Relaxed structures from a DFT study of gaseous Ti(NMe2)3(O2CH); name: tris(dimethylamido)(formato)titanium

They can include metastable forms and fragments. An ion may have rearranged or come apart. Learned potentials proposed many of the starting structures.

The cation of Ti(NMe2)3(O2CH) (7 C, 19 H, 3 N, 2 O and 1 Ti atoms, charge +1, doublet), relaxed in ωB97X-D3(BJ):
32
pbc="F F F"
Ti -0.536 0.493 -0.045
C -0.715 -1.589 2.36
N -0.182 -1.285 1.057
C 0.819 -2.211 0.585
H -0.99 -2.656 2.427
H -1.584 -0.96 2.582
H 0.073 -1.412 3.117
H 1.647 -2.266 1.315
H 1.209 -1.901 -0.391
H 0.386 -3.224 0.509
C -1.212 -1.455 -2.169
N -0.569 -0.234 -1.713
C -0.049 0.639 -2.762
H -2.029 -1.227 -2.873
H -0.486 -2.111 -2.681
H -1.638 -2.003 -1.315
H -0.846 0.898 -3.479
H 0.323 1.585 -2.332
H 0.781 0.157 -3.306
C 2.393 1.295 -0.218
N 1.1 1.184 0.43
C 1.016 1.782 1.755
H 3.175 0.813 0.394
H 2.671 2.354 -0.357
H 2.372 0.805 -1.201
H 0.004 1.643 2.182
H 1.208 2.868 1.716
H 1.735 1.316 2.452
O -1.672 2.218 -0.234
C -2.561 1.701 0.498
O -2.34 0.544 0.98
H -3.503 2.234 0.719

The anion of Ti(NMe2)3(O2CH) (7 C, 19 H, 3 N, 2 O and 1 Ti atoms, charge -1, doublet), relaxed in ωB97X-D3(BJ):
32
pbc="F F F"
Ti -0.246 0.51 -0.064
C 0.948 1.019 2.688
N 0.751 0.109 1.592
C 1.388 -1.158 1.824
H 2.027 1.233 2.881
H 0.537 0.629 3.65
H 0.452 1.981 2.48
H 1.002 -1.675 2.735
H 2.492 -1.069 1.964
H 1.218 -1.831 0.967
C 2.607 0.405 -1.15
N 1.194 0.356 -1.415
C 0.924 0.145 -2.813
H 3.117 1.226 -1.708
H 2.789 0.566 -0.076
H 3.129 -0.537 -1.444
H -0.16 0.144 -3.005
H 1.337 -0.821 -3.186
H 1.364 0.943 -3.456
C -2.107 -1.549 1.214
N -1.686 -0.846 0.031
C -2.438 -1.257 -1.125
H -3.184 -1.38 1.449
H -1.518 -1.218 2.083
H -1.981 -2.654 1.12
H -2.127 -0.688 -2.015
H -3.534 -1.088 -1.002
H -2.311 -2.341 -1.353
O -0.875 2.52 0.357
C -1.507 2.722 -0.73
O -1.614 1.879 -1.638
H -1.988 3.723 -0.853

The neutral form of Ti(NMe2)2(O2CH) (5 C, 13 H, 2 N, 2 O and 1 Ti atoms, doublet), relaxed in ωB97X-D3(BJ):
23
pbc="F F F"
Ti -0.522 0.024 -0.37
C -1.568 -1.404 2.121
N -0.73 -0.434 1.454
C 0.017 0.428 2.348
H -0.972 -2.096 2.747
H -2.11 -2.009 1.376
H -2.316 -0.92 2.779
H -0.643 0.975 3.049
H 0.578 1.189 1.772
H 0.759 -0.134 2.949
C 1.277 0.793 -2.449
N 1.212 0.381 -1.06
C 2.508 0.269 -0.429
H 1.745 1.79 -2.564
H 1.85 0.076 -3.068
H 0.261 0.861 -2.881
H 3.047 1.238 -0.419
H 2.401 -0.071 0.613
H 3.154 -0.463 -0.953
O -1.789 -1.146 -1.595
C -2.517 -0.125 -1.773
O -2.195 0.992 -1.275
H -3.447 -0.213 -2.371

The cation of Ti(NMe2)2(O2CH) (5 C, 13 H, 2 N, 2 O and 1 Ti atoms, charge +1, singlet), relaxed in ωB97X-D3(BJ):
23
pbc="F F F"
Ti -0.465 -0.045 -0.551
C -2.193 -0.292 1.538
N -0.761 -0.26 1.227
C 0.115 -0.385 2.383
H -2.462 -1.245 2.021
H -2.8 -0.204 0.619
H -2.465 0.543 2.203
H -0.077 0.429 3.101
H 1.167 -0.347 2.069
H -0.063 -1.347 2.892
C 2.275 -0.915 -1.584
N 1.294 -0.074 -0.92
C 1.721 1.224 -0.409
H 2.696 -0.398 -2.46
H 3.093 -1.169 -0.891
H 1.798 -1.847 -1.921
H 2.102 1.871 -1.215
H 0.851 1.762 0.04
H 2.473 1.126 0.39
O -1.77 -0.792 -1.867
C -2.108 0.406 -2.17
O -1.56 1.361 -1.539
H -2.86 0.595 -2.956

The anion of Ti(NMe2)2(O2CH) (5 C, 13 H, 2 N, 2 O and 1 Ti atoms, charge -1, triplet), relaxed in ωB97X-D3(BJ):
23
pbc="F F F"
Ti -0.372 -0.766 -0.29
C -0.918 1.825 1.306
N -1.015 0.392 1.235
C -1.776 -0.13 2.338
H -0.343 2.213 0.448
H -1.915 2.331 1.297
H -0.406 2.177 2.235
H -2.813 0.286 2.39
H -1.869 -1.227 2.26
H -1.31 0.093 3.33
C 1.662 0.126 -2.389
N 1.262 0.178 -1.008
C 2.235 0.881 -0.216
H 0.924 -0.438 -2.984
H 1.759 1.139 -2.852
H 2.654 -0.37 -2.538
H 2.379 1.939 -0.547
H 3.25 0.411 -0.253
H 1.922 0.909 0.841
O -0.926 -2.176 -2.008
C -1.335 -3.007 -1.157
O -1.31 -2.804 0.086
H -1.743 -3.982 -1.523
